Simulation summary

InGaZnO<sub>4</sub> in the amorphous phase, O atom (neighbours Ga at 1.83 Å (which has 4 O), Ga at 1.90 Å (3 O), Zn at 1.93 Å (4 O); 3.5 Å from the defect) at an O vacancy holding one H (charge -1; as H on metal; the missing O was bonded to 2 Ga and 1 Zn; nearest metals Zn at 1.6 Å, Ga at 1.8 Å, Ga at 1.9 Å, Zn at 3.2 Å and In at 3.3 Å)
functional: HSE06 ΔSCF on r²SCAN geometries
remark: not checked against measurements; a learned potential made the glass; it may ionize in a larger cell; metals trap two of the electrons, and in HSE06 such forms are almost never as stable as charge +1; without the cell's charged background, about 0.2 eV higher per unit of positive charge
O 1s core-level binding energy shift relative to the O average in the defect-free film: -0.23 eV

a free-standing (010) film of 6 cation layers cut from monoclinic (P21/c) HfO2, with 2 H2O taken up on each face per 26 Å² cell
functional: PBEsol on r²SCAN+rVV10 geometries
remark: not checked against measurements; sensitive to the arrangement of H
magnitude of the vacuum-level step across the film: 0.00 eV

reaction N2H4* → 2 NH2* on Ru(0001) precovered with 1.3 (EtCp) per nm², 1.59 nm² cell
functional: harmonic transition-state theory on optB88-vdW//rev-vdW-DF2
remark: the same calculation in rev-vdW-DF2 missed its lab check on clean surfaces' barriers; any barrier to entering the layer is left out
log10 of the reactive sticking coefficient at 300 °C, neglecting site blocking by the layer: 0.0

amorphous SiO<sub>2</sub> with 4.1 OH/nm², reaction O-H* + InMe3 → O-InMe2* + CH4 (InMe3 = trimethylindium), 1.45 nm² cell, gas at 10 Pa
functional: transition-state theory on rev-vdW-DF2//r²SCAN+rVV10
remark: not checked against measurements; one patch of a glass that a learned potential made; the slab has a lower form
Arrhenius activation energy for product desorption into the gas phase at 250 °C: 0.03 eV
common logarithm of k<sub>des</sub> in s⁻¹ for the volatile product at 250 °C: 12.9

bare Mo(110), reaction Ru(EtCp)2 → C14H17Ru* + H* (by C-H scission; Ru(EtCp)2 = bis(ethylcyclopentadienyl)ruthenium) at a full inhibitor layer of 3-hexyne (bound by hexyne → C6H9* + ½ H2; 3.3 per nm²), 1.54 nm² cell, gas at 10 Pa
functional: transition-state theory on rev-vdW-DF2//r²SCAN+rVV10
remark: not checked against measurements; an unconfirmed saddle; the inhibitors move aside, over an unknown barrier; with estimated vibrations
Arrhenius activation energy E<sub>a</sub> with the adsorbed state as initial state, T = 250 °C: 1.83 eV
log k (base 10, k in s⁻¹) for the surface reaction from the adsorbed state at 250 °C: -4.7
log10 of the rate constant of the reverse reaction in s⁻¹ at 250 °C: 3.1
lg of the reactive collision probability at the surface at 250 °C: -17.3

otherwise Cl-passivated Si(001)-(2 × 1) surface, reaction SiF4(g) → SiF3* + F* (dissociative adsorption) at the two atoms of one dimer (bare Si and bare Si), 2.36 nm² cell
functional: HSE06-D3(BJ)//r²SCAN+rVV10
remark: r2SCAN+rVV10 missed its lab check on barriers
barrier height ΔE‡ referenced to the adsorbed reactant state: 0.47 eV
ΔE<sub>TS</sub> (vs. separated reactants): 0.11 eV
reverse barrier: 1.92 eV
overall activation energy (maximum energy increase from any state to any later state): 0.47 eV

RhCp(CO)2 adsorbed on Rh(111) precovered with 3.8 NH per nm², 1.57 nm² cell
functional: optB88-vdW//rev-vdW-DF2
remark: the same calculation in rev-vdW-DF2 missed its lab check on clean surfaces
ΔE<sub>ads</sub> (negative for stable adsorption): -2.91 eV

aqueous-phase deprotonation step [AuCl(H<sub>2</sub>O)] → [AuCl(OH)]⁻ + H⁺
functional: PBE0-D3(BJ)/SMD//B3LYP-D4 with no outer waters and a literature proton hydration energy
remark: the same calculation in ωB97M-V/SMD missed its lab check; the method's mean absolute error on like measurements is 4.1 log units
ionisation constant pKa at 25 °C: 7.1